Computed values

r2SCAN+rVV10 with HSE06 band edges gives TiO2(100) (P42/mnm) covered by tetragonal Hf5Te4(110) (remark: this method failed a lab check: a barrier's change between two metals on one substrate) an electron barrier of 0.45 eV and a hole barrier of 2.93 eV.

r2SCAN+rVV10 with HSE06 band edges gives Fe(110)/α-silicon nitride-type Si3N4(0001) an electron barrier of 3.61 eV.

r2SCAN+rVV10 predicts that P21/m HfSe3(001) on Cmc21 Si2N2O(110) has a work of separation of 0.25 J/m², a shortest distance across of 1.82 Å and an interface dipole of -0.82 eV.

r2SCAN meta-GGA predicts that the interface between Sr2Y2O5 and GaN (remark: a learned potential made the glass) has an insulator density of 4.574 g/cm³ and an insulator's optical permittivity of 3.481.

a dielectric-dependent hybrid+SOC predicts that BaTiO3/SrTiO3 on SrTiO3(001) has a hole barrier from the first layer into the second of 0.069 eV, a calculated first layer's gap of 3.203 eV and a calculated second layer's gap of 3.447 eV. When the interface of SrTiO3 with BaTiO3 is measured, the valence band offset is 0 eV (in size).

r2SCAN meta-GGA predicts that B_Si substitutional impurity at the ScSi(010)∥Si(001) interface (areal density 0.42 × 10¹⁴ cm⁻²) (remark: another sort of site lies lower; a nearly equal site gives another shift; the Fermi level reaches a band edge; an idealized interface; this method failed its lab check) has a shift of the electron barrier (doped less clean) of 0.00 eV.

HSE06+SOC gives MgS/MgS1−xSex (x = 0.1875), strained to GaAs (110) an electron barrier from the first layer into the second of -0.068 eV, a hole barrier from the first layer into the second of -0.349 eV, a calculated first layer's gap of 4.532 eV and a calculated second layer's gap of 4.115 eV.

r2SCAN+rVV10 predicts that tetragonal BaMoO4(001)/cubic Ge(100) has a work of separation of 0.67 J/m², a shortest distance across of 1.99 Å and an interface dipole of -1.34 eV.